According to r2SCAN+U+rVV10 shifted to the HSE06 gap, K2AgVCl6 (potassium silver vanadium chloride) (I4/m, #87) has a direct-transition absorption onset at α = 1 × 10⁴ cm⁻¹ of 2.95 eV, a computed energy difference ΔE (absorption onset minus band gap) of 0.06 eV, a direct-transition absorption onset at α = 10 × 10⁴ cm⁻¹ of 3.01 eV, an α_dir(589 nm) of 0.00 per μm and an ideal PCE at 0.5 μm absorber thickness (direct transitions only) of 4.7 %.
At the r2SCAN+rVV10 shifted to the HSE06 gap level, C6H4CuN6O4 (C2/m) shows a direct-transition absorption onset at α = 1 × 10⁴ cm⁻¹ of 3.72 eV, a computed energy difference ΔE (absorption onset minus band gap) of 0.03 eV, a direct-transition absorption onset at α = 10 × 10⁴ cm⁻¹ of 3.72 eV, an α_dir(589 nm) of 0.00 per μm and an ideal PCE at 0.5 μm absorber thickness (direct transitions only) of 0.4 %.
At the r2SCAN shifted to the HSE06 gap+SOC level, BiSiF7 (P2_1, #4) shows a direct-transition absorption onset at α = 1 × 10⁴ cm⁻¹ of 6.11 eV, a computed energy difference ΔE (absorption onset minus band gap) of 0.15 eV, a direct-transition absorption onset at α = 10 × 10⁴ cm⁻¹ of 6.19 eV, an α_dir(589 nm) of 0.00 per μm and an ideal PCE at 0.5 μm absorber thickness (direct transitions only) of 0.0 %.
According to r2SCAN+rVV10 shifted to the HSE06 gap, C4H16Cl2N8NiS4 (I4, #79) has a direct-transition absorption onset at α = 1 × 10⁴ cm⁻¹ of 4.29 eV, a computed energy difference ΔE (absorption onset minus band gap) of 0.61 eV, a direct-transition absorption onset at α = 10 × 10⁴ cm⁻¹ of 4.51 eV, an α_dir(589 nm) of 0.00 per μm and an ideal PCE at 0.5 μm absorber thickness (direct transitions only) of 0.1 %.
According to r2SCAN+U shifted to the HSE06 gap, Sr2FeO3F (P4/nmm) has a direct-transition absorption onset at α = 1 × 10⁴ cm⁻¹ of 3.97 eV, a computed energy difference ΔE (absorption onset minus band gap) of 0.13 eV, a direct-transition absorption onset at α = 10 × 10⁴ cm⁻¹ of 4.12 eV, an α_dir(589 nm) of 0.00 per μm and an ideal PCE at 0.5 μm absorber thickness (direct transitions only) of 0.0 %.
According to r2SCAN shifted to the HSE06 gap, ordered BiIn0.5Ga0.5O3 (P2_1/c, #14) has a direct-transition absorption onset at α = 1 × 10⁴ cm⁻¹ of 4.06 eV, a computed energy difference ΔE (absorption onset minus band gap) of 0.09 eV, a direct-transition absorption onset at α = 10 × 10⁴ cm⁻¹ of 4.24 eV, an α_dir(589 nm) of 0.00 per μm and an ideal PCE at 0.5 μm absorber thickness (direct transitions only) of 0.0 %.
At the r2SCAN shifted to the HSE06 gap level, EuScSi2O7 (C2, #5) shows a direct-transition absorption onset at α = 1 × 10⁴ cm⁻¹ of 3.45 eV, a computed energy difference ΔE (absorption onset minus band gap) of 0.00 eV, a direct-transition absorption onset at α = 10 × 10⁴ cm⁻¹ of 3.47 eV, an α_dir(589 nm) of 0.00 per μm and an ideal PCE at 0.5 μm absorber thickness (direct transitions only) of 1.4 %.
At the r2SCAN+rVV10 shifted to the HSE06 gap level, C14H18N4O4 (P2_1/c, #14) shows a direct-transition absorption onset at α = 1 × 10⁴ cm⁻¹ of 4.92 eV, a computed energy difference ΔE (absorption onset minus band gap) of 0.04 eV, a direct-transition absorption onset at α = 10 × 10⁴ cm⁻¹ of 5.32 eV, an α_dir(589 nm) of 0.00 per μm and an ideal PCE at 0.5 μm absorber thickness (direct transitions only) of 0.0 %.
According to r2SCAN shifted to the HSE06 gap, CuCd2NpO6 (copper cadmium neptunium oxide) (C2/m, #12) has a direct-transition absorption onset at α = 1 × 10⁴ cm⁻¹ of 2.90 eV, a computed energy difference ΔE (absorption onset minus band gap) of 0.04 eV, a direct-transition absorption onset at α = 10 × 10⁴ cm⁻¹ of 3.11 eV, an α_dir(589 nm) of 0.00 per μm and an ideal PCE at 0.5 μm absorber thickness (direct transitions only) of 5.8 %.
According to r2SCAN+U+rVV10 shifted to the HSE06 gap, KZnVCl6 (potassium zinc vanadium chloride) (C2/c, #15) has a direct-transition absorption onset at α = 1 × 10⁴ cm⁻¹ of 3.12 eV, a computed energy difference ΔE (absorption onset minus band gap) of 0.10 eV, a direct-transition absorption onset at α = 10 × 10⁴ cm⁻¹ of 5.46 eV, an α_dir(589 nm) of 0.00 per μm and an ideal PCE at 0.5 μm absorber thickness (direct transitions only) of 1.1 %.
According to r2SCAN shifted to the HSE06 gap, Bi7Ta3O18 (bismuth tantalum oxide) (C2/m, #12) has a direct-transition absorption onset at α = 1 × 10⁴ cm⁻¹ of 4.03 eV, a computed energy difference ΔE (absorption onset minus band gap) of 0.49 eV, a direct-transition absorption onset at α = 10 × 10⁴ cm⁻¹ of 4.50 eV, an α_dir(589 nm) of 0.00 per μm and an ideal PCE at 0.5 μm absorber thickness (direct transitions only) of 0.1 %.
At the r2SCAN shifted to the HSE06 gap level, AgCuAlF6 (silver copper aluminum fluoride) (P-31c, #163) shows a direct-transition absorption onset at α = 1 × 10⁴ cm⁻¹ of 3.30 eV, a computed energy difference ΔE (absorption onset minus band gap) of 0.05 eV, a direct-transition absorption onset at α = 10 × 10⁴ cm⁻¹ of 3.44 eV, an α_dir(589 nm) of 0.00 per μm and an ideal PCE at 0.5 μm absorber thickness (direct transitions only) of 2.1 %.
According to r2SCAN shifted to the HSE06 gap+SOC, NaAlUO5 (sodium aluminum uranium oxide) (C2/c, #15) has a direct-transition absorption onset at α = 1 × 10⁴ cm⁻¹ of 3.65 eV, a computed energy difference ΔE (absorption onset minus band gap) of 0.08 eV, a direct-transition absorption onset at α = 10 × 10⁴ cm⁻¹ of 4.55 eV, an α_dir(589 nm) of 0.00 per μm and an ideal PCE at 0.5 μm absorber thickness (direct transitions only) of 0.7 %.
According to r2SCAN+U+rVV10 shifted to the HSE06 gap, FeH2C8O8F12 (P-1, #2) has a direct-transition absorption onset at α = 1 × 10⁴ cm⁻¹ of 3.93 eV, a computed energy difference ΔE (absorption onset minus band gap) of 0.02 eV, a direct-transition absorption onset at α = 10 × 10⁴ cm⁻¹ of 3.98 eV, an α_dir(589 nm) of 0.00 per μm and an ideal PCE at 0.5 μm absorber thickness (direct transitions only) of 0.1 %.
According to r2SCAN shifted to the HSE06 gap, ordered CaZr0.5Ti0.5SiO5 (P-1, #2) has a direct-transition absorption onset at α = 1 × 10⁴ cm⁻¹ of 5.22 eV, a computed energy difference ΔE (absorption onset minus band gap) of 0.20 eV, a direct-transition absorption onset at α = 10 × 10⁴ cm⁻¹ of 5.53 eV, an α_dir(589 nm) of 0.00 per μm and an ideal PCE at 0.5 μm absorber thickness (direct transitions only) of 0.0 %.
According to r2SCAN shifted to the HSE06 gap, SrGeTeO6 (P312, #149) has a direct-transition absorption onset at α = 1 × 10⁴ cm⁻¹ of 5.51 eV, a computed energy difference ΔE (absorption onset minus band gap) of 0.38 eV, a direct-transition absorption onset at α = 10 × 10⁴ cm⁻¹ of 5.96 eV, an α_dir(589 nm) of 0.00 per μm and an ideal PCE at 0.5 μm absorber thickness (direct transitions only) of 0.0 %.
At the r2SCAN shifted to the HSE06 gap+SOC level, SrPb2Br6 (strontium lead bromide) (C2/m, #12) shows a direct-transition absorption onset at α = 1 × 10⁴ cm⁻¹ of 3.43 eV, a computed energy difference ΔE (absorption onset minus band gap) of 0.14 eV, a direct-transition absorption onset at α = 10 × 10⁴ cm⁻¹ of 3.72 eV, an α_dir(589 nm) of 0.00 per μm and an ideal PCE at 0.5 μm absorber thickness (direct transitions only) of 1.4 %.
According to r2SCAN+rVV10 shifted to the HSE06 gap, C10H13NO2S (P-1, #2) has a direct-transition absorption onset at α = 1 × 10⁴ cm⁻¹ of 5.06 eV, a computed energy difference ΔE (absorption onset minus band gap) of 0.09 eV, a direct-transition absorption onset at α = 10 × 10⁴ cm⁻¹ of 5.12 eV, an α_dir(589 nm) of 0.00 per μm and an ideal PCE at 0.5 μm absorber thickness (direct transitions only) of 0.0 %.
According to r2SCAN+rVV10 shifted to the HSE06 gap, HSO3F (P2_12_12_1, #19) has a direct-transition absorption onset at α = 1 × 10⁴ cm⁻¹ of 9.18 eV, a computed energy difference ΔE (absorption onset minus band gap) of 0.79 eV, a direct-transition absorption onset at α = 10 × 10⁴ cm⁻¹ of 10.23 eV, an α_dir(589 nm) of 0.00 per μm and an ideal PCE at 0.5 μm absorber thickness (direct transitions only) of 0.0 %.
At the r2SCAN+rVV10 shifted to the HSE06 gap level, AlCl3 (aluminum chloride) (R-3, #148) shows a direct-transition absorption onset at α = 1 × 10⁴ cm⁻¹ of 7.06 eV, a computed energy difference ΔE (absorption onset minus band gap) of 0.22 eV, a direct-transition absorption onset at α = 10 × 10⁴ cm⁻¹ of 7.25 eV, an α_dir(589 nm) of 0.00 per μm and an ideal PCE at 0.5 μm absorber thickness (direct transitions only) of 0.0 %.
According to r2SCAN shifted to the HSE06 gap, Ba4BiInO8 (barium bismuth indium oxide) (Cmmm, #65) has a direct-transition absorption onset at α = 1 × 10⁴ cm⁻¹ of 3.13 eV, a computed energy difference ΔE (absorption onset minus band gap) of 0.48 eV, a direct-transition absorption onset at α = 10 × 10⁴ cm⁻¹ of 3.47 eV, an α_dir(589 nm) of 0.00 per μm and an ideal PCE at 0.5 μm absorber thickness (direct transitions only) of 2.8 %.
According to r2SCAN+rVV10 shifted to the HSE06 gap, C12H16Cl4N2Pd (C2/m, #12) has a direct-transition absorption onset at α = 1 × 10⁴ cm⁻¹ of 4.18 eV, a computed energy difference ΔE (absorption onset minus band gap) of 0.68 eV, a direct-transition absorption onset at α = 10 × 10⁴ cm⁻¹ of 4.80 eV, an α_dir(589 nm) of 0.00 per μm and an ideal PCE at 0.5 μm absorber thickness (direct transitions only) of 0.2 %.
According to r2SCAN shifted to the HSE06 gap+SOC, Bi2ScRhO6 (bismuth scandium rhodium oxide) (P2_1/c, #14) has a direct-transition absorption onset at α = 1 × 10⁴ cm⁻¹ of 2.97 eV, a computed energy difference ΔE (absorption onset minus band gap) of 0.40 eV, a direct-transition absorption onset at α = 10 × 10⁴ cm⁻¹ of 3.14 eV, an α_dir(589 nm) of 0.00 per μm and an ideal PCE at 0.5 μm absorber thickness (direct transitions only) of 4.3 %.
At the r2SCAN shifted to the HSE06 gap level, xenotime HoPO4 (remark: 4f levels left out) shows a direct-transition absorption onset at α = 1 × 10⁴ cm⁻¹ of 8.23 eV, a computed energy difference ΔE (absorption onset minus band gap) of 0.17 eV, a direct-transition absorption onset at α = 10 × 10⁴ cm⁻¹ of 8.41 eV, an α_dir(589 nm) of 0.00 per μm and an ideal PCE at 0.5 μm absorber thickness (direct transitions only) of 0.0 %.